Calculations on Mg3N2 (P-3m1) with PBEsol yield a hole effective mass (harmonic mean over directions) of 0.395 m_e. With r2SCAN, we obtain for C₅H₅ClIAs (P2₁/m) (under 2 GPa) a hole effective mass (harmonic mean over directions) of 2.362 m_e. Calculations on Ca2MnBr6 (R-3) with LDA (remark: doubtful) yield a hole effective mass (harmonic mean over directions) of 3.550 m_e. With OFR2, we obtain for NaRbLa₂O₄ (P-6m2) (remark: doubtful) a hole effective mass (harmonic mean over directions) of 1.724 m_e. With MS2, we obtain for SrTlO₆Cl (P312) (remark: doubtful) a hole effective mass (harmonic mean over directions) of 7.036 m_e. With LDA, we obtain for cubic cadmium selenide (F-43m) a hole effective mass (harmonic mean over directions) of 0.104 m_e, a Hill shear modulus of 16.12 GPa, a polycrystalline Young's modulus (Hill) of 44.36 GPa, an elastic stiffness constant C11 of 71.58 GPa and an elastic stiffness constant C12 of 53.46 GPa. Experimentally, CdSe (F-43m) has a Young's modulus of 53 GPa (film, on GaSb (211)B substrate, nanoindentation). Experimentally, CdSe (P63mc) has a hole mass of 0.6 m_e (density-of-states) and a shear modulus of 15.3 GPa. With r2SCAN, we obtain for MgZn₅O₆ (C222) (-0.8% (010) biaxial strain) a hole effective mass (harmonic mean over directions) of 0.684 m_e, a strain energy of 0.422 meV/atom and a mean in-plane normal stress in the tension-positive convention of -0.754 GPa. Calculations on CsTaAs₂O₈ (C2/m) (+1% (010) biaxial strain) with PBEsol (remark: doubtful) yield a hole effective mass (harmonic mean over directions) of 3.794 m_e. With rev-vdW-DF2, we obtain for Pb₂HgS₂Br₂ (C2/m) (remark: doubtful) a hole effective mass (harmonic mean over directions) of 1.132 m_e. With PBEsol+SOC, we obtain for LaCuF6 (R-3m) (remark: doubtful) a hole effective mass (harmonic mean over directions) of 1.504 m_e. Calculations on Mg₃Zn₃Se₅Te (P3m1) with mBJ yield a hole effective mass (harmonic mean over directions) of 0.437 m_e. With LAK, we obtain for Cd₅HgS₃Te₃ (Cm) (-1.6% (001) biaxial strain) a hole effective mass (harmonic mean over directions) of 0.277 m_e. Calculations on KLi₂LaBi₂ (P-3m1) with r2SCAN yield a hole effective mass (harmonic mean over directions) of 0.253 m_e, a Hill shear modulus of 20.46 GPa, a polycrystalline Young's modulus (Hill) of 47.66 GPa, an elastic stiffness constant C11 of 67.89 GPa and an elastic stiffness constant C12 of 7.32 GPa. Calculations on Mg₂NiO₄ (Cmmm) (at the lattice parameters of Mg₂PdO₄) with LDA yield a hole effective mass (harmonic mean over directions) of 3.222 m_e. With WC, we obtain for CaMg₅Se₆ (C2/m) (+0.8% (100) biaxial strain) a hole effective mass (harmonic mean over directions) of 0.374 m_e, a strain energy of 1.086 meV/atom and a mean in-plane normal stress in the tension-positive convention of 0.992 GPa. Calculations on KLiCd3O4 (Cm) (on the lattice of KLiZn3O4) with PBEsol yield a hole effective mass (harmonic mean over directions) of 0.718 m_e. Calculations on Sr₂Lu₂O₅ (P4/mmm) with HISS+SOC (remark: doubtful) yield a hole effective mass (harmonic mean over directions) of 1.308 m_e. Calculations on C₁₄H₄S₁₂ (P-1) (-3% (001) biaxial strain) with rVV10 (remark: doubtful) yield a hole effective mass (harmonic mean over directions) of 1.465 m_e. Calculations on CoPO (P2₁3) with PBEsol yield a hole effective mass (harmonic mean over directions) of 2.078 m_e, a Hill shear modulus of 111.6 GPa, a polycrystalline Young's modulus (Hill) of 280.9 GPa, an elastic stiffness constant C11 of 421.8 GPa and an elastic stiffness constant C12 of 79.93 GPa. Calculations on an isolated sheet of zirconium(IV) sulfide (ZrS₂) with MS2 yield a hole effective mass (harmonic mean over directions) of 0.291 m_e. With PBEsol, we obtain for ZrMnO4 (P21/c) a hole effective mass (harmonic mean over directions) of 2.326 m_e and a max. atomic spin moment ms of 2.617 μB. With r2SCAN+D3(BJ), we obtain for chlorine (Cl) (Cmce) (under 1.5 GPa) (remark: doubtful) a hole effective mass (harmonic mean over directions) of 3.428 m_e. Calculations on Sr2HfTiO6 (I4/m) (+3% shear strain between [001] and [110]) with HSE06 (remark: doubtful) yield a hole effective mass (harmonic mean over directions) of 1.624 m_e. Calculations on PbZn3Se2Te2 (Pmm2) with PBEsol (remark: doubtful) yield a hole effective mass (harmonic mean over directions) of 0.284 m_e.